Calculated properties

## monoclinic HfO2 (P21/c), Se on O's site, on the O site with 3 Hf neighbours at a mean 2.08 Å, net spin 0 μB at charge 0 and 1 μB at charge -1
r2SCAN results
remark: one charge would lose its carrier to a band; such energies were too low in their lab check
vertical photoionization energy (electron release from charge -1): 0.64 eV